First-principles data

HfZrPt<sub>12</sub>Ag<sub>2</sub> (I4/mmm, no. 139) by DFT (LDA) (remark: doubtful: it includes the strain energy of another functional's geometry) -> alloy formation enthalpy from the Cmmm parent compounds HfPt<sub>6</sub>Ag and ZrPt<sub>6</sub>Ag -0.023 meV/atom